Calculated properties

crystal, system, theory, remark, transition level above valence band of bixbyite In2O3 (+3/+2) [eV], transition level above valence band of bixbyite In2O3 (+3/0) [eV], transition level above valence band of bixbyite In2O3 (+2/0) [eV]
"vacant O site with nitrogen introduced, located close to where amorphous Al2O3 meets the (001) face of bixbyite In2O3", "0.0 Å from interface 1, on the bixbyite In2O3 side", HISS, one site in one model; includes a wider rearrangement of the stack; the same calculation in HSE06 missed its lab check, 1.87, 1.97, 2.03